Simulation summary

We ran hybrid DFT (HSE06) on RhCuTe4 in P2/m, #10 (-1.6% [100] uniaxial strain) and found that its computed energy gap is 0.00 eV. We ran DFT-PBEsol on Hf3ZrPd6Ag2 in I4mm, #107 and found that its computed energy gap is 0.00 eV. When antiperovskite Li3OI is calculated with LC-ωPBE, the computed energy gap is 10.56 eV. We ran hybrid DFT (HSE06) on YLu3Zr2P6 in Amm2, #38 (biaxially strained by +0.75% in the (010) plane) and found that its computed energy gap is 0.00 eV. We ran DFT-PBEsol on LaZn2HgSi in I4mm and found that its computed energy gap is 0.00 eV. We ran hybrid DFT (HSE06) on Au2HgGeS2Te2 in C2, #5 and found that its computed energy gap is 1.70 eV. We ran DD-r2SCANH on KCsS in P63/mmc, #194 and found that its computed energy gap is 3.44 eV. We ran evGW0@r2SCAN on Ag2GeTe2S in Cmc21, #36 and found that its computed energy gap is 0.68 eV. We ran DFT-PBEsol on Ba2AlTaO6 in P4/mmm and found that its computed energy gap is 0.93 eV. When ZnLaSn in P4/nmm, #129 is calculated with HISS+SOC, the computed energy gap is 0.00 eV. When Hg4C4PN7 in P1, #1 is calculated with DFT (LDA), the computed energy gap is 1.88 eV. We ran hybrid DFT (HSE06) on Ba4Mg2BiAsSb2 in Pm, #6 and found that its computed energy gap is 1.11 eV. When KRbLaYTe4 in P2/m, #10 (biaxially strained by -0.8% in the (001) plane) is calculated with hybrid DFT (HSE06), the computed energy gap is 2.06 eV. We ran MS1 on HgPbS2 in P-4m2, #115 and found that its computed energy gap is 0.69 eV. We ran AM05 on MgCdSSe in P3m1, #156 (P = 6 GPa) and found that its computed energy gap is 2.10 eV. When TaNb3 in P4/nmm is calculated with hybrid DFT (HSE06), the computed energy gap is 0.00 eV. We ran SOGGA11-X on wurtzite MgSe in P63mc and found that its computed energy gap is 5.53 eV. In experiments on MgSe (zincblende, F-43m), the band gap is 4.0 eV. We ran hybrid DFT (HSE06) on Sb3Ga2N4As in R3m, #160 and found that its computed energy gap is 0.00 eV. When La2In2Si3Ge in P3m1, #156 is calculated with DFT-PBEsol, the computed energy gap is 0.00 eV. When YLuPSbO8 in I-4m2, #119 is calculated with HISS, the computed energy gap is 5.82 eV. When TaWCo4 in Cmmm is calculated with DFT (r2SCAN) (remark: doubtful: it relaxed to a cell whose proportions differ from the given one's by over 8%), the computed energy gap is 0.00 eV. When PbSnS3 in C2/m, #12 is calculated with vdW-DF-cx, the computed energy gap is 0.00 eV. In experiments on PbSnS3 (orthorhombic, Pnma), the band gap is 1.05 eV. We ran HSE03 on HfNbO4 in I-4m2, #119 (P = 12 GPa) and found that its computed energy gap is 0.00 eV. We ran HISS on Rb2AsOF5 in I4mm, #107 (biaxially strained by -0.5% in the (110) plane) and found that its computed energy gap is 6.51 eV.